First-principles data

With DFT-PBEsol, we obtain for Mg2Pd2Al [Immm, #71] a bulk modulus of 93 GPa.
With optPBE-vdW, we obtain for Si5Sn [P3m1] a bulk modulus of 72 GPa.
Calculations on SrPb4Se5 [Immm] with hybrid DFT (HSE06) yield a bulk modulus of 49 GPa.
With DFT (r2SCAN), we obtain for ordered GdCuGe0.5Sn0.5 [P-6m2, #187] a bulk modulus of 84 GPa.